PBEsol predicts that TlSbF<sub>4</sub> in C2 has a lowest optical phonon at the zone centre (negative if imaginary) of 42.87 cm⁻¹, a mean electronic relative permittivity of 3.052 and a long-wavelength refractive index (mean over directions) of 1.747.
HSE06 gives Hf<sub>2</sub>CrPt in P4/mmm a lowest optical phonon at the zone centre (negative if imaginary) of 97.72 cm⁻¹.
PBEsol gives a sheet of NbS2 a lowest optical phonon at the zone centre (negative if imaginary) of 229.9 cm⁻¹.
PBEsol gives AgZn<sub>5</sub>Ga<sub>4</sub> in R-3m a lowest optical phonon at the zone centre (negative if imaginary) of 33.11 cm⁻¹.
EAM (force field) gives Co<sub>2</sub>PtCu<sub>2</sub> in R-3m a lowest optical phonon at the zone centre (negative if imaginary) of 55.40 cm⁻¹.
PET-OMat-S (machine-learned potential) predicts that H4CrNBr3 in P63 has a lowest optical phonon at the zone centre (negative if imaginary) of -48.53 cm⁻¹.
MACE-MPA-0 (machine-learned potential) gives Mg<sub>2</sub>Hg<sub>3</sub>SSe<sub>4</sub> in R3m a lowest optical phonon at the zone centre (negative if imaginary) of 17.44 cm⁻¹.
PET-OMat-S+D3(BJ) (machine-learned potential) gives C<sub>8</sub>H<sub>18</sub>N<sub>2</sub>O<sub>4</sub> in C2/m (at a pressure of 3 GPa) a lowest optical phonon at the zone centre (negative if imaginary) of -115.7 cm⁻¹.
PET-OMat-S (machine-learned potential) predicts that ScNiPd<sub>3</sub>In in R3m has a lowest optical phonon at the zone centre (negative if imaginary) of -64.77 cm⁻¹.
MACE-MPA-0 (machine-learned potential) gives Pb<sub>2</sub>CdS<sub>2</sub>Se in Imm2 a lowest optical phonon at the zone centre (negative if imaginary) of -65.04 cm⁻¹.
HSE06 predicts that Mg<sub>5</sub>RhCu in P4/mmm has a lowest optical phonon at the zone centre (negative if imaginary) of 71.37 cm⁻¹.
MACE-MPA-0 (machine-learned potential) gives FePtZnCu in I-4m2 a lowest optical phonon at the zone centre (negative if imaginary) of 118.3 cm⁻¹.
BEEF-vdW gives Ba<sub>2</sub>LuBiO<sub>6</sub> in C2/m a lowest optical phonon at the zone centre (negative if imaginary) of 33.55 cm⁻¹.
rVV10 gives CClN in P4/nmm a lowest optical phonon at the zone centre (negative if imaginary) of 76.32 cm⁻¹.
PBEsol gives Cs<sub>4</sub>RbAuO<sub>2</sub>Te in P4/mmm a lowest optical phonon at the zone centre (negative if imaginary) of 26.16 cm⁻¹.
GFN1-xTB (tight binding) predicts that PbGe7 in P-4m2 has a lowest optical phonon at the zone centre (negative if imaginary) of 29.05 cm⁻¹.
PET-MAD-S 1.6 (machine-learned potential) predicts that Na2SnTe3 in Cmc21 has a lowest optical phonon at the zone centre (negative if imaginary) of 33.18 cm⁻¹.
SevenNet-l3i5 (machine-learned potential) gives perovskite-type Mn<sub>4</sub>C a lowest optical phonon at the zone centre (negative if imaginary) of 52.66 cm⁻¹.
SevenNet-0+D3(BJ) (machine-learned potential) predicts that Sr<sub>3</sub>Sc<sub>4</sub>O<sub>9</sub> in R3 has a lowest optical phonon at the zone centre (negative if imaginary) of 14.51 cm⁻¹.
HISS predicts that KIrS<sub>2</sub> in P-3m1 has a lowest optical phonon at the zone centre (negative if imaginary) of 102.0 cm⁻¹.
PBEsol predicts that ScNbP<sub>2</sub> in P4/mmm has a lowest optical phonon at the zone centre (negative if imaginary) of 126.5 cm⁻¹.
PET-OMat-S (machine-learned potential) predicts that MnFe<sub>3</sub>Sn<sub>4</sub> in R3 has a lowest optical phonon at the zone centre (negative if imaginary) of 68.46 cm⁻¹.
SevenNet-0 (machine-learned potential) predicts that LiCe<sub>2</sub>OsO<sub>6</sub> in P2<sub>1</sub>/c has a lowest optical phonon at the zone centre (negative if imaginary) of 47.86 cm⁻¹.
r2SCAN+D3(BJ) predicts that AgSbS<sub>16</sub>F<sub>6</sub> in C2/c (at a pressure of 1.5 GPa) has a lowest optical phonon at the zone centre (negative if imaginary) of 27.01 cm⁻¹.
SevenNet-0 (machine-learned potential) gives TiHf<sub>5</sub>NiPt in Pmm2 a lowest optical phonon at the zone centre (negative if imaginary) of -49.36 cm⁻¹.
PET-OMat-S (machine-learned potential) predicts that Mg2HgZnSe4 in R3m has a lowest optical phonon at the zone centre (negative if imaginary) of 25.38 cm⁻¹.
r2SCAN gives tetragonal CaTiO3 in I4/mcm (+0.75% uniaxial strain along [110]) a lowest optical phonon at the zone centre (negative if imaginary) of -112.0 cm⁻¹.
rVV10 gives C<sub>10</sub>H<sub>20</sub>N<sub>6</sub>NiO<sub>8</sub>S<sub>2</sub> in P-1 a lowest optical phonon at the zone centre (negative if imaginary) of 69.91 cm⁻¹.
MACE-MPA-0 (machine-learned potential) predicts that MoRhCoCu in F-43m (remark: not the ground state) has a lowest optical phonon at the zone centre (negative if imaginary) of 158.5 cm⁻¹.
SevenNet-0 (machine-learned potential) predicts that Mn<sub>5</sub>Rh in Amm2 has a lowest optical phonon at the zone centre (negative if imaginary) of 87.67 cm⁻¹.
PBEsol predicts that TaCo<sub>2</sub> in Fd-3m has a lowest optical phonon at the zone centre (negative if imaginary) of -66.57 cm⁻¹.
BLYP predicts that caesium iodate (CsIO<sub>3</sub>) in R3m has a lowest optical phonon at the zone centre (negative if imaginary) of 63.79 cm⁻¹.